Calculated properties

| crystal | system | functional | remark | result |
|---|---|---|---|---|
| C40 moly disilicide | P_i, in the growth that favours it most, with chemical potentials relative to the elements of -0.27 eV for P | r2SCAN with HSE06 band edges + a hydrogenic model with r2SCAN's band mass | an unsure finite-size correction; a lower state may be missing; not checked against measurements | energy of formation for net charge 0 with the electron chemical potential at the VBM 7.68 eV |
| α-aluminum(III) oxide | Cu_i, in the growth that favours it most, with chemical potentials relative to the elements of 0 eV for Cu | r2SCAN with HSE06 band edges | a lower state may be missing; an unsure finite-size correction; not checked against measurements | energy of formation for net charge +3 with the electron chemical potential at the VBM -2.35 eV |